Simulation summary

cubic Y2ZnIn (space group No. 225) by vdW-DF-cx → calculated E_gap 0.00 eV
monoclinic Al2B2As3P (space group No. 6) by PBE0 → calculated E_gap 1.56 eV
orthorhombic MgAlGaO4 (space group No. 74) by HSE06 hybrid DFT → calculated E_gap 5.30 eV
BaPdSnSi2 (space group I4mm), +1.5% shear strain between [001] and [110] by LAK → calculated E_gap 0.00 eV
double perovskite barium zinc tungstate, +2.4% (110) biaxial strain by r2SCAN meta-GGA → calculated E_gap 3.34 eV
trigonal CdIr2Sn2 (space group No. 164) by LDA+SOC → calculated E_gap 0.00 eV
half-Heusler ScPtSb, -3% (110) biaxial strain by TPSSh → calculated E_gap 0.73 eV
Mg2CdO3 (space group P-6m2) by AM05 → calculated E_gap 1.09 eV
cubic Ba2SrWO6 (space group No. 225) by HSE06 hybrid DFT → calculated E_gap 4.28 eV
zinc-blende boron nitride, +1% (111) biaxial strain by DD-RSH-CAM → calculated E_gap 6.62 eV; vs lab value: unstrained BN (zincblende, F-43m): band gap 6.4 eV (300 K, indirect)
rhombohedral KRhSSe (space group No. 160) by r2SCAN meta-GGA → calculated E_gap 1.19 eV
cubic rubidium hexafluorotitanate (space group No. 225) by DFT (PBEsol) → calculated E_gap 5.09 eV
trigonal Sr2PI (space group No. 164) by TASK → calculated E_gap 2.72 eV
trigonal Zn6S3SeTe2 (space group No. 156) by DFT-LDA (remark: doubtful: the gap is so narrow that the bands may be crossed or inverted) → calculated E_gap 0.08 eV
Cs3NaAu4 (space group Pm-3m) by HSE06 hybrid DFT → calculated E_gap 1.38 eV
monoclinic Ga2S2Te (space group No. 9), uniaxial [100] strain of -3% by GW (G₀W₀@PBEsol) → calculated E_gap 2.72 eV
WCu (space group P63/mmc), on the lattice of NbCu by HISS → calculated E_gap 0.00 eV
triclinic Rb3TlSi2Se6 (space group No. 1) by HSE06 hybrid DFT → calculated E_gap 2.98 eV
hexagonal yttrium(III) oxide (space group No. 194) by r2SCAN meta-GGA → calculated E_gap 3.93 eV; vs lab value: Y2O3 (Ia-3): band gap 5.6 eV (approximate)
monoclinic PtS6F2 (space group No. 12) by HSE06 hybrid DFT → calculated E_gap 2.58 eV
orthorhombic RuPtO4 (space group No. 65), under 6 GPa pressure by HSE12s+SOC (remark: doubtful) → calculated E_gap 1.15 eV
BaRhAl6 (space group P4/mmm) by BLYP → calculated E_gap 0.00 eV
monoclinic ordered Sn0.25Si0.375Ge0.375 (space group No. 6), uniaxial [001] strain of +2% by DFT (PBEsol) → calculated E_gap 0.00 eV
tetragonal ordered Mg0.75Zn0.25O (space group No. 123), uniaxial [100] strain of -4.5% by B1WC → calculated E_gap 4.16 eV
monoclinic Zn2Ge2P3Sb (space group No. 5) by HSE06 hybrid DFT → calculated E_gap 1.44 eV
monoclinic Be2Zn2TeSe3 (space group No. 6), -1% (100) biaxial strain by DFT-LDA → calculated E_gap 1.27 eV
orthorhombic LaBrI2 (space group No. 63), +3% (010) biaxial strain by HSE06+D3 → calculated E_gap 3.52 eV
rhombohedral ordered AlP0.5Sb0.5 (space group No. 160) by HSE06 hybrid DFT → calculated E_gap 1.07 eV
Pb4HgTeSe4 (space group I4/m) by DFT (PBEsol) → calculated E_gap 0.00 eV
trigonal TiNb2Ta2N5 (space group No. 156), at the lattice parameters of TiNb2Mo2N5 by HSE06 hybrid DFT → calculated E_gap 0.00 eV
CaNi3Al2 (space group P6/mmm) by HSE06 hybrid DFT → calculated E_gap 0.00 eV
trigonal GeSiC (space group No. 156), under 3 GPa pressure by r2SCAN+SOC → calculated E_gap 0.00 eV